First-principles data

HSE06 on r2SCAN geometries run on glassy InGaZnO4, O atom (bonded to 3 In and 1 Ga; 2.65 Å from the defect) at an O vacancy holding two H (charge +2; as one H on metal and a hydroxyl; the missing O was bonded to 2 In and 1 Zn; nearest metals In at 2.0 Å, In at 2.3 Å, Zn at 2.7 Å, Ga at 3.4 Å and Ga at 3.6 Å) (remark: such values missed their lab check; a learned potential made the glass; the structure isn't a minimum in HSE06) finished: NQCC C_Q for ¹⁷O = 2.12 MHz